Computed values

Compound  Symmetry  Functional  Result
Sr3PdCu3  C2/m, #12  r2SCAN  average net Bader charge per Sr atom 1.29 e; average net Bader charge per Pd atom -1.17 e; average net Bader charge per Cu atom -0.90 e
Rb2SrThSe4  P2/m, #10  r2SCAN+rVV10  energy separation between the two highest valence bands 0.05 eV
Mg2ScTaO6  R3, #146  r2SCAN  Sc-site V_zz 1.88 ×10²¹ V/m²; asymmetry parameter η of the Sc EFG tensor 0.00; magnitude of the Sc quadrupole coupling constant 9.99 MHz; frequency of the uppermost Sc NQR line 2.14 MHz; Ta-site V_zz 8.44 ×10²¹ V/m²; asymmetry parameter η of the Ta EFG tensor 0.00
Cr(NH3)4ICl2  C2/m, #12  r2SCAN+U+rVV10  largest magnetic moment from the spin density integrated over an atomic sphere 2.54 Bohr magnetons
Cu5Zn2Ga2  C2/m, #12  r2SCAN  Zn-site V_zz -3.20 ×10²¹ V/m²; asymmetry parameter η of the Zn EFG tensor 0.96; magnitude of the Zn quadrupole coupling constant 9.45 MHz; frequency of the uppermost Zn NQR line 2.52 MHz; Ga-site V_zz 7.11 ×10²¹ V/m²; asymmetry parameter η of the Ga EFG tensor 0.01
Ti5GeSb3  P63/mcm  r2SCAN  average net Bader charge per Ti atom 1.12 e; average net Bader charge per Ge atom -1.20 e; average net Bader charge per Sb atom -1.46 e
BaAg2MgF6  P21/c, #14  r2SCAN  energy separation between the two highest valence bands 0.00 eV
Li5NpO6  C2/m  r2SCAN  occupation n_6d per Np atom 1.8; occupied Np 6d band center relative to the valence band maximum -3.65 eV; occupation n_5f per Np atom 3.5; occupied Np 5f band center relative to the valence band maximum -2.15 eV; occupation n_2p per O atom 4.8; occupied O 2p band center relative to the valence band maximum -2.17 eV